When an O atom (neighbours Ga at 1.82 Å (which has 4 O), Zn at 1.92 Å (4 O), In at 2.10 Å (4 O); 2.59 Å from the defect) at an O vacancy holding one H (charge -1; as H on metal; the missing O was bonded to 2 In, 1 Ga and 1 Zn; nearest metals In at 1.3 Å, In at 2.1 Å, Ga at 2.3 Å, Zn at 2.7 Å and Ga at 3.4 Å) in a-InGaZnO4 model prepared by cooling at 3 K/ps is calculated with r²SCAN ΔSCF (remark: not checked against measurements; a learned potential made the glass; metals trap two of the electrons, and in HSE06 such forms are almost never as stable as charge +1; without the cell's charged background, about 0.2 eV higher per unit of positive charge), the EB(O 1s) − ⟨EB(O 1s, defect-free film)⟩ is -0.33 eV.